First-principles data

When CuMnO2 [Cmcm] is calculated with r2SCAN+U, the ΔE_f is -1.5 eV per atom.
We ran r2SCAN+rVV10 on Sr₁₀Nb₆O₂₅ [P6̄] and found that its ΔE_f is -3.1 eV per atom.
When ScMgCu₄ [F4̄3m] is calculated with DFT (r2SCAN), the ΔE_f is -0.2 eV per atom.
When Ag₂Ta₃S₆ [P6₃/mmc] is calculated with DFT (r2SCAN), the ΔE_f is -1.0 eV per atom.
When LaPaB₄C₂ [R3̄m] is calculated with DFT (r2SCAN), the ΔE_f is -0.6 eV per atom.
We ran DFT (r2SCAN) on InGeF₇ [P1̄] and found that its ΔE_f is -2.7 eV per atom.
When Sc₃Ag₂Zn₂ [I4mm] is calculated with DFT (r2SCAN), the ΔE_f is -0.3 eV per atom.
We ran r2SCAN+rVV10 on IrS₂ (iridium disulphide) [Pnma] and found that its ΔE_f is -0.3 eV per atom. Measurements on IrS2 (orthorhombic, Pnma) find a formation enthalpy of -0.4598 eV/atom (298 K).
We ran DFT (r2SCAN) on Ta₂NiOs₃Rh₂ [P4̄m2] and found that its ΔE_f is -0.3 eV per atom.
When MgTiV₄O₉ [P3̄] is calculated with hybrid DFT (HSE06), the ΔE_f is -2.9 eV per atom.
We ran DFT (r2SCAN) on Ti4Fe6CoAl [P-3m1] and found that its ΔE_f is -0.3 eV per atom.
We ran r2SCAN+U on Mg₈ZnMo₁₅O₃₂ [Cm] and found that its ΔE_f is -2.2 eV per atom.
We ran r2SCAN+rVV10 on Na4CuSc2In3ZrS12 [P21/m] and found that its ΔE_f is -1.4 eV per atom.
We ran DFT (r2SCAN) on Ta6SnC5 [P63/mmc] and found that its ΔE_f is -0.6 eV per atom.
We ran r2SCAN+rVV10 on Cd₁₄TiTe₁₆ [P4̄2m] and found that its ΔE_f is -0.5 eV per atom.
When NiCu2Sn4 [C2/m] is calculated with DFT (r2SCAN), the ΔE_f is 0.0 eV per atom.
We ran DFT (r2SCAN) on IrCu2Zn5 [P4/mmm] and found that its ΔE_f is -0.2 eV per atom.
When WNiPt [Imm2] is calculated with DFT (r2SCAN), the ΔE_f is -0.2 eV per atom.
When ordered AlSb₀.₅As₀.₅ [Pmm2] is calculated with r2SCAN+rVV10, the ΔE_f is -0.4 eV per atom.
We ran DFT (r2SCAN) on AcGe [Cmcm] and found that its ΔE_f is -0.8 eV per atom.
We ran optB88-vdW on Ga₂SbSe [P3̄m1] and found that its ΔE_f is -0.3 eV per atom.
We ran DFT (r2SCAN) on ordered Na₀.₇₅Li₀.₂₅DyPd₆O₈ [Im3̄] (no spin) and found that its ΔE_f is -1.3 eV per atom.
When CaFeSiO₅ [C2/c] is calculated with DFT (r2SCAN), the ΔE_f is -2.6 eV per atom.
When alpha-Mg2P2O7 [P21/c] is calculated with DFT (r2SCAN), the ΔE_f is -2.8 eV per atom.